Relaxed structures from a DFT study of CH4 adsorbed on Al/Co-terminated CoAl(110) precovered with 7.7 CH3 per nm²

They can include metastable forms and reference structures, such as a clean host or a free molecule. Learned potentials proposed many of the starting structures, and made any amorphous part.

A slab (Al32C8Co32H25), relaxed in rev-vdW-DF2 with the first 32 atoms held:
97
Lattice="9.8332 0 0 -3.2777 9.2708 0 0 0 25" pbc="T T F"
Al 0 0 6
Co 2.458 0 6
Al 4.917 0 6
Co 7.375 0 6
Co -0.819 2.318 6
Al 1.639 2.318 6
Co 4.097 2.318 6
Al 6.555 2.318 6
Al -1.639 4.635 6
Co 0.819 4.635 6
Al 3.278 4.635 6
Co 5.736 4.635 6
Co -2.458 6.953 6
Al 0 6.953 6
Co 2.458 6.953 6
Al 4.917 6.953 6
Co 0.819 1.159 8.007
Al 3.278 1.159 8.007
Co 5.736 1.159 8.007
Al 8.194 1.159 8.007
Al 0 3.477 8.007
Co 2.458 3.477 8.007
Al 4.917 3.477 8.007
Co 7.375 3.477 8.007
Co -0.819 5.794 8.007
Al 1.639 5.794 8.007
Co 4.097 5.794 8.007
Al 6.555 5.794 8.007
Al -1.639 8.112 8.007
Co 0.819 8.112 8.007
Al 3.278 8.112 8.007
Co 5.736 8.112 8.007
Co 2.464 0.006 10.005
Co 7.37 0.012 10.002
Co -0.795 2.306 9.996
Al 1.652 2.331 10.047
Co 4.099 2.323 9.991
Al 6.563 2.306 10.033
Al 3.281 4.635 9.989
Co 5.759 4.622 10.003
Al 8.187 4.627 10.028
Co 0.803 4.65 9.996
Co 2.459 6.944 9.982
Al 4.908 6.95 10.037
Al -0.023 6.956 10.024
Co 7.345 6.964 9.99
Al 1.629 9.265 10.028
Al 9.83 0.007 10.07
Co 5.692 1.116 12.008
Co 7.376 3.43 12.008
Al 0.019 3.479 12.034
Al 4.946 3.453 12.021
Co 2.496 3.6 11.987
Co 4.029 5.744 11.966
Co -0.9 5.774 12.001
Al 1.564 5.857 12.027
Al -1.688 8.122 12.018
Co 0.769 8.081 11.991
Al 3.25 8.091 12.007
Co 0.893 1.209 12.09
Al 3.302 1.188 12.068
Al 8.216 1.175 12.071
Al 6.543 5.809 12.065
Co 5.658 8.089 12.087
C 3.697 4.366 13.614
H 3.802 5.472 13.842
C 4.964 1.243 13.931
C 7.829 2.842 13.927
C -1.634 6.031 13.906
C 1.341 7.335 13.859
C 1.071 1.301 14.119
H 2.722 4.076 14.066
C 5.526 7.977 14.12
H 4.467 3.878 14.24
H 1.23 6.293 14.226
H 3.919 1.108 14.286
H 7.723 1.809 14.314
H 7.217 5.684 14.289
H -1.509 7.039 14.337
H 2.302 7.674 14.286
H 5.515 0.414 14.397
H 5.309 2.168 14.413
H -1.057 3.215 14.352
H 7.012 3.404 14.41
H -0.9 5.367 14.388
H 0.534 7.885 14.373
H 1.651 0.451 14.521
H 1.546 2.216 14.503
H 5.224 6.994 14.512
H 4.798 8.706 14.52
H 0.071 1.23 14.568
H 6.496 8.233 14.566
H 0.748 3.847 16.103
H 2.087 4.988 16.457
H 0.385 5.514 16.657
C 1.078 4.669 16.75
H 1.095 4.323 17.79

A slab (Al32C8Co32H25), relaxed in rev-vdW-DF2 with the first 32 atoms held:
97
Lattice="9.8332 0 0 -3.2777 9.2708 0 0 0 25" pbc="T T F"
Al 0 0 6
Co 2.458 0 6
Al 4.917 0 6
Co 7.375 0 6
Co -0.819 2.318 6
Al 1.639 2.318 6
Co 4.097 2.318 6
Al 6.555 2.318 6
Al -1.639 4.635 6
Co 0.819 4.635 6
Al 3.278 4.635 6
Co 5.736 4.635 6
Co -2.458 6.953 6
Al 0 6.953 6
Co 2.458 6.953 6
Al 4.917 6.953 6
Co 0.819 1.159 8.007
Al 3.278 1.159 8.007
Co 5.736 1.159 8.007
Al 8.194 1.159 8.007
Al 0 3.477 8.007
Co 2.458 3.477 8.007
Al 4.917 3.477 8.007
Co 7.375 3.477 8.007
Co -0.819 5.794 8.007
Al 1.639 5.794 8.007
Co 4.097 5.794 8.007
Al 6.555 5.794 8.007
Al -1.639 8.112 8.007
Co 0.819 8.112 8.007
Al 3.278 8.112 8.007
Co 5.736 8.112 8.007
Al -0.005 0.016 10.03
Co 7.363 0.005 10.017
Al 1.637 2.33 10.035
Co 4.084 2.313 10.011
Al 6.55 2.307 10.046
Co 9.013 2.299 10.018
Al -1.636 4.635 10.027
Al 3.299 4.635 10.027
Co 5.761 4.622 9.988
Co 0.814 4.651 9.988
Co 2.475 6.935 9.993
Al 0.013 6.966 9.997
Al 4.939 6.96 10.023
Co 7.368 6.963 10.006
Al 1.625 9.249 10.006
Co -0.818 9.267 9.996
Co 5.607 1.083 12
Co 0.87 1.212 12.047
Al 3.212 1.18 12.029
Al -0.01 3.508 11.993
Al 4.942 3.468 12.022
Co 2.482 3.553 12.016
Al 1.706 5.76 12.029
Co 4.185 5.833 12.012
Al 6.56 5.788 12.04
Co -0.748 5.856 11.962
Al -1.642 8.133 11.997
Al 3.268 8.058 11.982
Co 5.776 8.185 12.01
Al 8.151 1.178 12.084
Co 7.389 3.481 12.061
Co 0.806 8.069 12.101
C 2.074 9.043 13.642
H -0.754 5.966 13.711
C -0.455 7.089 13.652
C 8.745 0.046 13.821
H 5.673 0.882 13.76
C 1.884 1.161 13.895
C 1.941 4.344 13.881
C 4.866 5.749 13.96
H 5.71 8.235 13.981
C 7.49 3.428 14.108
H 2.934 1.392 14.183
H 2.027 5.398 14.226
H -1.278 7.586 14.21
H 2.867 8.485 14.187
H 7.789 0.229 14.337
H 0.985 3.989 14.307
H 5.888 6.026 14.299
H 0.408 7.123 14.333
H 1.199 8.984 14.302
H 1.671 0.204 14.395
H 9.509 0.61 14.361
H 1.317 1.952 14.401
H 2.762 3.838 14.41
H 4.69 4.758 14.409
H 6.609 2.925 14.538
H 8.373 2.895 14.503
H 7.526 4.442 14.539
H 4.208 6.473 14.471
H 4.579 2.596 15.624
C 4.379 2.197 16.627
H 4.751 1.167 16.688
H 3.3 2.212 16.82
H 4.896 2.819 17.367

A slab (Al32C8Co32H25), relaxed in rev-vdW-DF2 with the first 32 atoms held:
97
Lattice="9.8332 0 0 -3.2777 9.2708 0 0 0 25" pbc="T T F"
Al 0 0 6
Co 2.458 0 6
Al 4.917 0 6
Co 7.375 0 6
Co -0.819 2.318 6
Al 1.639 2.318 6
Co 4.097 2.318 6
Al 6.555 2.318 6
Al -1.639 4.635 6
Co 0.819 4.635 6
Al 3.278 4.635 6
Co 5.736 4.635 6
Co -2.458 6.953 6
Al 0 6.953 6
Co 2.458 6.953 6
Al 4.917 6.953 6
Co 0.819 1.159 8.007
Al 3.278 1.159 8.007
Co 5.736 1.159 8.007
Al 8.194 1.159 8.007
Al 0 3.477 8.007
Co 2.458 3.477 8.007
Al 4.917 3.477 8.007
Co 7.375 3.477 8.007
Co -0.819 5.794 8.007
Al 1.639 5.794 8.007
Co 4.097 5.794 8.007
Al 6.555 5.794 8.007
Al -1.639 8.112 8.007
Co 0.819 8.112 8.007
Al 3.278 8.112 8.007
Co 5.736 8.112 8.007
Co 2.442 0.015 9.996
Al 4.92 0 9.989
Al 1.616 2.32 10.024
Co 4.098 2.308 9.982
Al 6.547 2.314 10.037
Co 8.984 2.329 9.99
Co 0.825 4.641 10.005
Al 3.268 4.629 10.029
Co 5.731 4.647 10.002
Co -2.434 6.942 9.996
Al 4.924 6.941 10.033
Al 0.013 6.967 10.047
Co 2.46 6.958 9.991
Co 4.12 9.257 10.003
Al 6.548 9.262 10.028
Al 8.191 4.642 10.07
Co 0.739 1.137 12.001
Co 5.668 1.109 11.966
Al 3.203 1.222 12.027
Co 2.407 3.445 11.992
Al -0.049 3.486 12.018
Al 4.889 3.455 12.007
Co 4.052 5.751 12.007
Al -1.62 8.114 12.034
Al 3.307 8.089 12.021
Co 5.737 8.065 12.008
Co 0.858 8.236 11.987
Al 8.182 1.174 12.066
Co 7.297 3.454 12.087
Co -0.746 5.844 12.09
Al 1.663 5.823 12.068
Al 6.577 5.811 12.071
C 2.059 9.001 13.614
H 5.442 0.837 13.842
C 0.001 1.393 13.905
C 2.976 2.697 13.86
C 3.323 5.876 13.93
C 6.188 7.475 13.927
C 7.163 3.343 14.119
C -0.565 5.934 14.119
H 1.084 8.712 14.067
H 2.865 1.655 14.227
H 2.829 8.513 14.24
H 8.852 1.047 14.288
H 0.126 2.401 14.337
H 3.938 3.036 14.288
H 2.277 5.741 14.285
H 6.082 6.441 14.314
H 0.734 0.729 14.388
H 2.169 3.247 14.374
H 3.873 5.047 14.396
H 3.666 6.801 14.413
H -2.698 7.849 14.352
H 5.37 8.035 14.41
H 6.861 2.36 14.512
H 6.436 4.072 14.52
H 0.009 5.08 14.521
H -0.085 6.846 14.503
H 8.133 3.598 14.567
H -1.566 5.868 14.568
H -0.91 8.486 16.076
H 3.7 0.357 16.451
C 2.7 0.016 16.748
H 1.997 0.856 16.699
H -0.54 8.901 17.774

A slab (Al32C8Co32H25), relaxed in rev-vdW-DF2 with the first 32 atoms held:
97
Lattice="9.8332 0 0 -3.2777 9.2708 0 0 0 25" pbc="T T F"
Al 0 0 6
Co 2.458 0 6
Al 4.917 0 6
Co 7.375 0 6
Co -0.819 2.318 6
Al 1.639 2.318 6
Co 4.097 2.318 6
Al 6.555 2.318 6
Al -1.639 4.635 6
Co 0.819 4.635 6
Al 3.278 4.635 6
Co 5.736 4.635 6
Co -2.458 6.953 6
Al 0 6.953 6
Co 2.458 6.953 6
Al 4.917 6.953 6
Co 0.819 1.159 8.007
Al 3.278 1.159 8.007
Co 5.736 1.159 8.007
Al 8.194 1.159 8.007
Al 0 3.477 8.007
Co 2.458 3.477 8.007
Al 4.917 3.477 8.007
Co 7.375 3.477 8.007
Co -0.819 5.794 8.007
Al 1.639 5.794 8.007
Co 4.097 5.794 8.007
Al 6.555 5.794 8.007
Al -1.639 8.112 8.007
Co 0.819 8.112 8.007
Al 3.278 8.112 8.007
Co 5.736 8.112 8.007
Co 2.463 0.006 10.005
Co 7.37 0.012 10.003
Co -0.795 2.306 9.996
Al 1.652 2.331 10.047
Co 4.099 2.323 9.991
Al 6.563 2.306 10.033
Al 3.281 4.635 9.989
Co 5.759 4.622 10.003
Al 8.187 4.627 10.028
Co 0.803 4.651 9.996
Co 2.459 6.944 9.982
Al 4.908 6.95 10.037
Al -0.023 6.956 10.024
Co 7.345 6.964 9.99
Al 1.629 9.265 10.028
Al 9.83 0.007 10.07
Co 5.692 1.116 12.008
Co 7.376 3.43 12.008
Al 0.019 3.479 12.034
Al 4.946 3.453 12.021
Co 2.497 3.6 11.987
Co 4.029 5.744 11.966
Co -0.899 5.774 12.001
Al 1.564 5.858 12.027
Al -1.688 8.122 12.019
Co 0.769 8.081 11.991
Al 3.25 8.091 12.007
Co 0.893 1.209 12.091
Al 3.302 1.188 12.068
Al 8.216 1.175 12.071
Al 6.543 5.809 12.065
Co 5.658 8.089 12.087
C 3.698 4.366 13.613
H 3.804 5.473 13.841
C 4.965 1.243 13.931
C 7.829 2.843 13.927
C -1.633 6.032 13.906
C 1.34 7.336 13.859
C 1.069 1.304 14.119
H 2.723 4.077 14.068
C 5.527 7.977 14.12
H 4.468 3.878 14.239
H 1.228 6.293 14.226
H 3.919 1.109 14.286
H 7.723 1.809 14.315
H 7.218 5.684 14.289
H -1.509 7.04 14.338
H 2.302 7.674 14.286
H 5.515 0.413 14.397
H 5.309 2.168 14.413
H -1.057 3.216 14.353
H 7.012 3.405 14.41
H -0.899 5.369 14.389
H 0.534 7.886 14.373
H 1.654 0.458 14.522
H 1.54 2.222 14.502
H 5.226 6.994 14.512
H 4.798 8.705 14.52
H 0.069 1.228 14.568
H 6.497 8.234 14.566
H 0.787 3.885 16.093
H 2.095 5.063 16.443
H 0.383 5.525 16.7
C 1.107 4.702 16.753
H 1.163 4.33 17.783

A slab (Al32C8Co32H25), relaxed in rev-vdW-DF2 with the first 32 atoms held:
97
Lattice="9.8332 0 0 -3.2777 9.2708 0 0 0 25" pbc="T T F"
Al 0 0 6
Co 2.458 0 6
Al 4.917 0 6
Co 7.375 0 6
Co -0.819 2.318 6
Al 1.639 2.318 6
Co 4.097 2.318 6
Al 6.555 2.318 6
Al -1.639 4.635 6
Co 0.819 4.635 6
Al 3.278 4.635 6
Co 5.736 4.635 6
Co -2.458 6.953 6
Al 0 6.953 6
Co 2.458 6.953 6
Al 4.917 6.953 6
Co 0.819 1.159 8.007
Al 3.278 1.159 8.007
Co 5.736 1.159 8.007
Al 8.194 1.159 8.007
Al 0 3.477 8.007
Co 2.458 3.477 8.007
Al 4.917 3.477 8.007
Co 7.375 3.477 8.007
Co -0.819 5.794 8.007
Al 1.639 5.794 8.007
Co 4.097 5.794 8.007
Al 6.555 5.794 8.007
Al -1.639 8.112 8.007
Co 0.819 8.112 8.007
Al 3.278 8.112 8.007
Co 5.736 8.112 8.007
Co 7.351 0.012 9.996
Al 9.825 0.012 10.033
Co -0.814 2.306 10.003
Al 1.649 2.324 10.029
Co 4.092 2.312 10.005
Al -1.63 4.639 10.037
Co 0.819 4.644 9.982
Al 3.3 4.633 10.024
Co 5.766 4.625 9.99
Co 2.475 6.938 9.996
Al -0.003 6.953 9.989
Al 4.924 6.962 10.028
Co 7.352 6.967 10.003
Co -0.821 9.266 9.991
Al 1.626 9.257 10.046
Al 6.559 2.311 10.07
Co 0.864 1.201 12.008
Al 0.028 3.498 12.007
Co 2.509 3.507 11.992
Al 4.965 3.467 12.019
Al 1.714 5.731 12.027
Co -0.751 5.844 11.965
Co 4.177 5.815 12.002
Co 0.781 7.989 11.987
Al -1.668 8.136 12.021
Al 3.259 8.11 12.034
Co 5.735 8.158 12.008
Al 3.254 1.129 12.068
Co 5.663 1.11 12.089
Al 8.173 1.143 12.071
Co 7.453 3.5 12.087
Al 6.568 5.78 12.064
C -0.42 7.223 13.612
H -0.526 6.116 13.84
C 1.59 1.072 13.931
C 1.936 4.25 13.861
C 4.905 5.556 13.909
C 5.28 8.746 13.927
C 5.495 1.01 14.119
C 7.582 3.615 14.119
H 0.553 7.511 14.068
H 2.049 5.293 14.228
H -1.191 7.71 14.239
H 8.67 0.508 14.315
H 2.636 1.203 14.286
H 0.973 3.913 14.286
H 4.781 4.548 14.34
H 5.886 5.905 14.292
H 1.243 0.148 14.413
H 1.042 1.903 14.399
H 2.74 3.698 14.375
H 4.169 6.217 14.392
H 6.094 8.179 14.409
H 4.33 8.379 14.352
H 5.049 0.081 14.503
H 4.891 1.842 14.521
H 8.309 2.886 14.52
H 7.884 4.599 14.511
H 6.494 1.111 14.566
H 6.611 3.361 14.566
H 2.661 7.299 15.983
H 1.274 6.266 16.467
C 1.885 7.135 16.742
H 1.25 8.027 16.808
H 2.364 6.953 17.711
